First-principles data

Compound; Space group; Method; Theoretical energy gap [eV]
zirconium nitride iodide (ZrNI); R3̄m; HSE06; 1.48